Computed values

compound, space group, method, remark, result
BaBe2P2, I4/mmm, MACE-MPA-0 (machine-learned potential), -, "single-crystal elastic constant C44 31.98 GPa; polycrystalline Poisson's ratio ν (Hill average) 0.269; aggregate compressional wave velocity VP 5.508 km s⁻¹; speed of sound (shear waves, polycrystal) 3.094 km s⁻¹; ΘD (elastic) 387.4 K"
Au2CuSn, R3m, r2SCAN+D3(BJ)-ATM, -, density of states N(E) averaged over approximately EF ± 0.2 eV 0.327 states/eV per atom; Fermi velocity averaged over the Fermi surface 10.15 10⁵ m/s
Ti2IrSi2, P4/mbm, PBEsol, -, "single-crystal elastic constant C33 272.2 GPa; single-crystal elastic constant C44 127.0 GPa; polycrystalline Poisson's ratio ν (Hill average) 0.236; aggregate compressional wave velocity VP 6.746 km s⁻¹; speed of sound (shear waves, polycrystal) 3.964 km s⁻¹; ΘD (elastic) 538.0 K"
CsClF6, R-3m, PET-MAD-S 1.6+D3(BJ) (machine-learned potential), without LO-TO splitting, top zone-centre optical mode 610 cm^-1